Computed values

dinickel silicide (Ni₂Si) [P-62m]; G0W0@r2SCAN; lifetime of electrons at 2 eV by G0W0 9.6 fs; inelastic mean free path of electrons at 2 eV by G0W0 5.1 nm; inelastic mean free path of electrons at 5 eV by G0W0 2.0 nm; lifetime of holes at 2 eV by G0W0 3.8 fs; inelastic mean free path of holes at 2 eV by G0W0 0.4 nm
YCo₄Sn₃Sb₉ [R3]; r2SCAN+rVV10; formation energy -0.22 eV per atom
yttrium chromate(VI) (Y₂Cr₃O₁₂) [C222]; r2SCAN meta-GGA; density 3.10 g/cm³; energy above competing phases 83 meV/atom; cohesive energy 5.51 eV/atom
Na₂CuSbSe₄ [I-42m]; HSE06 hybrid DFT; net magnetic moment 0.00 μB per atom
ReIrBe2 [Fm-3m]; r2SCAN meta-GGA; density 14.71 g/cm³; energy above competing phases 384 meV/atom; cohesive energy 5.67 eV/atom; states at Fermi level 0.67 per eV per atom
YTa2NbO6 [Cmcm], temperature: 300; r2SCAN meta-GGA; lattice thermal conductivity in its best direction at 300 K by the Boltzmann equation in r2SCAN 28.14 W/(m K); mean lattice thermal conductivity with one isotope of each element at 300 K by the Boltzmann equation in r2SCAN 21.84 W/(m K); share of the heat-carrying phonons' scattering that is by four-phonon collisions at 300 K by the Boltzmann equation in r2SCAN 3.1 %; free path beyond which half of the heat is carried at 300 K by the Boltzmann equation in r2SCAN 78.6 nm; lattice thermal conductivity along a at 300 K by the Boltzmann equation in r2SCAN 27.93 W/(m K); lattice thermal conductivity along b at 300 K by the Boltzmann equation in r2SCAN 28.14 W/(m K)
LiBiI₄ [P2/m]; r2SCAN+D4; density 5.23 g/cm³; energy above competing phases 13 meV/atom
Tl₅TiF₉ [Pmc2₁]; r2SCAN meta-GGA; electronic permittivity by r2SCAN 3.39
ZrSnO4 [Pmmm], temperature: 300; r2SCAN meta-GGA; lattice thermal conductivity along c at 300 K by the Boltzmann equation in r2SCAN 30.82 W/(m K)
BaCuScS₃ [Cmcm]; r2SCAN meta-GGA; lattice thermal conductivity in its best direction at 300 K by the Boltzmann equation in r2SCAN 4.31 W/(m K)
Bi₂Hg₄TaO₄F₄ [P-1]; r2SCAN+rVV10; density 10.56 g/cm³; energy above competing phases 53 meV/atom; cohesive energy 3.93 eV/atom; states at Fermi level 0.07 per eV per atom
Y₂Cu₃Zn₈Al₆ (11-20) surface [R-3m]; r2SCAN meta-GGA; surface energy 1.22 J/m²
NaTaTeO6 [Imma]; r2SCAN meta-GGA; formation energy -2.05 eV per atom
ScZrSe2 [P-6m2]; GGA-PBEsol; volume 19.6 Å³ per atom
thallium bismuth ditelluride (TlBiTe₂) [R3m], temperature: 300; r2SCAN+rVV10; lattice thermal conductivity along c at 300 K by the Boltzmann equation in r2SCAN 0.65 W/(m K)
disodium peroxide (Na₂O₂) [P-62m]; r2SCAN meta-GGA; bulk modulus 57 GPa
BiCoTeO6 [P-31c]; r2SCAN+U; density 7.31 g/cm³; energy above competing phases -43 meV/atom
K₄BaU₃O₁₂ [Fmm2]; r2SCAN+rVV10; shear modulus 26 GPa; Young's modulus 69 GPa
CuBeSe₂ [I-42d]; GGA-PBEsol; formation energy -0.40 eV per atom
ordered Mg₀.₅Cd₀.₅I₂ [R-3m]; HSE06+D3; formation energy -0.94 eV per atom
GaGe2Si4As [R3m]; r2SCAN meta-GGA; energy above competing phases 26 meV/atom
TlScSe₂ [P6₃/mmc], temperature: 900, bands: hse06, carriers: electrons, doping: 19; phonons at Γ and the response to a field (r2SCAN); static permittivity, as AMSET was given it 26.8; polar phonon's effective energy 22 meV
ZnInSbTe [Cc]; G0W0@r2SCAN (with r2SCAN's spin-orbit coupling added); computed least direct gap by G0W0 with spin-orbit coupling 0.94 eV; computed excess of the least direct gap over the band gap by G0W0 with spin-orbit coupling 0.00 eV
Li2Sc3Mg2Ni4Zn3Sb7 [I-4m2]; HSE06 hybrid DFT; formation energy -0.68 eV per atom